Computed values

Q: What does r2SCAN+rVV10 give for a 3-atom Rh cluster on α-cristobalite SiO2(101) with 4.9 F per nm² (lowest form found, unreacted with the surface) (remark: this method missed its lab check; rests on an intact structure that is metastable against reacting with the surface; the flat form isn't level)?
A: The formation energy per atom with respect to bulk metal is 3.59 eV and the mean adsorption energy per atom relative to free atoms (positive = exothermic) is 2.20 eV.

Task: estimate the r2SCAN+rVV10 result for a supported Rh_5 cluster on bare TiN(111), Ti-terminated (lowest-energy structure found, unreacted with the surface) (remark: this method missed its lab check; a larger cell may hold a lower, longer shape; the slab's magnetism may be an artefact).
Answer: formation energy per atom with respect to bulk metal -0.62 eV, mean adsorption energy per atom relative to free atoms (positive = exothermic) 6.40 eV and energy cost of dividing into two surface-bound clusters with 3 and 2 atoms 0.48 eV

Q: What does r2SCAN+rVV10 give for a 5-atom Rh cluster on Si(111), with one CH3 on each top Si atom (lowest form found, unreacted with the surface) (remark: this method missed its lab check; may include a change of the surface itself)?
A: The formation energy per atom with respect to bulk metal is 2.67 eV and the mean adsorption energy per atom relative to free atoms (positive = exothermic) is 3.11 eV.

Task: estimate the r2SCAN+rVV10 result for a 4-atom W cluster on bare monoclinic HfO2(-111) (lowest form found, unreacted with the surface) (remark: this method missed its lab check).
Answer: formation energy per atom with respect to bulk metal 3.24 eV and mean adsorption energy per atom relative to free atoms (positive = exothermic) 5.11 eV

Task: estimate the rev-vdW-DF2 result for 2-atom Ni nucleus on a substrate-free MoS2 monolayer with one S vacancy for every 16 top S sites (lowest-energy structure found, unreacted with the surface) (remark: the same calculation in r2SCAN+rVV10 missed its lab check).
Answer: formation energy per atom with respect to bulk metal 1.03 eV